First-principles data

K2LaO6At(110) slab in Fm-3m, 9.2 Å film; DFT-PBEsol; electron affinity 5.46 eV